Crystal & Symmetry & Functional & Remark & Highest optical phonon frequency at Γ [cm^-1] \\
\hline
Ca$_2$AuPd & P4/mmm & rev-vdW-DF2 & without LO-TO splitting & 204 \\